Calculated properties

- La2WN3 (space group Immm): DFT (r2SCAN) theoretical density 8.78 g/cm³, energy relative to competing phases 54 meV per atom, cohesive energy (E<sub>coh</sub>) 6.33 eV atom⁻¹, density of states at the Fermi energy 0.38 per eV per atom
- Hg<sub>7</sub>Cd<sub>8</sub>TaSe<sub>8</sub>S<sub>8</sub> (space group P1): r2SCAN+rVV10 theoretical density 6.46 g/cm³, energy relative to competing phases 141 meV per atom, cohesive energy (E<sub>coh</sub>) 2.65 eV atom⁻¹, density of states at the Fermi energy 0.07 per eV per atom
- silver selenide (space group Pnma): r2SCAN+rVV10 theoretical density 8.18 g/cm³, energy relative to competing phases 12 meV per atom, cohesive energy (E<sub>coh</sub>) 3.13 eV atom⁻¹ [measured: Ag2Se (P212121): density 8 g/cm³, cohesive energy 2.91 eV per atom (heats of formation)]
- Sr<sub>2</sub>GaSnN (space group P2<sub>1</sub>/m): DFT (r2SCAN) theoretical density 4.88 g/cm³, energy relative to competing phases -20 meV per atom, cohesive energy (E<sub>coh</sub>) 3.67 eV atom⁻¹
- Li<sub>4</sub>NiFe<sub>3</sub>(PO<sub>4</sub>)<sub>4</sub> (space group Pm): r2SCAN+U theoretical density 3.67 g/cm³, energy relative to competing phases 1 meV per atom
- Sr<sub>3</sub>Cu<sub>11</sub> (space group Immm): r2SCAN+rVV10 theoretical density 6.45 g/cm³, energy relative to competing phases 42 meV per atom, cohesive energy (E<sub>coh</sub>) 3.66 eV atom⁻¹, density of states at the Fermi energy 0.33 per eV per atom
- Ca3Ag3SiP2 (space group P-62m): DFT (r2SCAN) theoretical density 4.92 g/cm³, energy relative to competing phases 22 meV per atom, cohesive energy (E<sub>coh</sub>) 3.66 eV atom⁻¹, density of states at the Fermi energy 0.23 per eV per atom
- Rh<sub>3</sub>SnTe<sub>5</sub> (space group P2/m): DFT (r2SCAN) theoretical density 8.33 g/cm³, energy relative to competing phases 4 meV per atom, cohesive energy (E<sub>coh</sub>) 3.91 eV atom⁻¹, density of states at the Fermi energy 0.38 per eV per atom
- CsUSbO<sub>6</sub> (space group Imma): DFT (r2SCAN) theoretical density 6.26 g/cm³, energy relative to competing phases -37 meV per atom, cohesive energy (E<sub>coh</sub>) 5.35 eV atom⁻¹
- BaCo<sub>2</sub>(PO<sub>4</sub>)<sub>2</sub> (space group P-3): r2SCAN+U theoretical density 3.69 g/cm³, energy relative to competing phases 24 meV per atom
- calcium manganite (space group R-3): DFT (r2SCAN) theoretical density 4.14 g/cm³, energy relative to competing phases 56 meV per atom, cohesive energy (E<sub>coh</sub>) 5.34 eV atom⁻¹
- Sr<sub>2</sub>GaN (space group Pnma): hybrid DFT (HSE06) theoretical density 4.38 g/cm³, energy relative to competing phases 50 meV per atom
- L11 NiCu (space group R-3m): r2SCAN+rVV10 theoretical density 9.44 g/cm³, energy relative to competing phases 39 meV per atom, cohesive energy (E<sub>coh</sub>) 4.48 eV atom⁻¹, density of states at the Fermi energy 0.57 per eV per atom
- Hf<sub>3</sub>Fe<sub>8</sub>Ga (space group R3m): DFT (r2SCAN) theoretical density 10.40 g/cm³, energy relative to competing phases 37 meV per atom, cohesive energy (E<sub>coh</sub>) 5.14 eV atom⁻¹, density of states at the Fermi energy 0.52 per eV per atom
- La<sub>2</sub>RhSi (space group R3m): r2SCAN+rVV10 theoretical density 5.84 g/cm³, energy relative to competing phases 88 meV per atom, cohesive energy (E<sub>coh</sub>) 5.52 eV atom⁻¹
- Rb2CuTaS4 (space group Fddd): r2SCAN+rVV10 theoretical density 4.11 g/cm³, energy relative to competing phases -13 meV per atom, cohesive energy (E<sub>coh</sub>) 4.58 eV atom⁻¹